Calculated properties

We ran r2SCAN on the (110) surface of CdSiSb2 (I-42d) (9.0 Å film) and found that its γ_surf is 0.5 J m⁻².
We ran LDA on YRhAu2(100) (I-4m2, tetragonal) (film 6.2 angstroms in thickness) (remark: doubtful: it includes the strain energy of another functional's geometry) and found that its γ_surf is 1.9 J m⁻².
When SrCu4Sn2(101) (I4/mcm, tetragonal) (film 5.6 angstroms in thickness) is calculated with HSE06 (remark: doubtful: it includes the strain energy of another functional's geometry), the γ_surf is 0.9 J m⁻².
When the (100) surface of CaLa2Pt2 (P4/mbm) (11.9 Å film) is calculated with HSE06 (remark: doubtful: it includes the strain energy of another functional's geometry), the γ_surf is 0.9 J m⁻².